Crystal & Symmetry & Case & Theory & Remark & Surface energy [J/m2] \\
\hline
tetragonal Li1 Mg1 Na1 Si1 Te4 & I-4 & (001) slab & r2SCAN+rVV10 & - & 0.47 \\
tetragonal B2 Co2 U1 & I4/mmm & (114) slab, spin polarisation off & DFT (PBEsol) & - & 2.58 \\
Li4ZnTeO6 & C2 & (33-1) surface & r2SCAN meta-GGA & - & 0.99 \\
Pb3Ir2Te3 & R-3 & (01-12) surface & r2SCAN+rVV10 & may be polar & 1.04 \\